Simulation summary

[v2-sregTM] MgPt4PdSb (P4/mmm), biaxial ε_∥ = -1.5%, (001) plane: DOS near E_F (about ±0.2 eV) = 0.355 states/eV per atom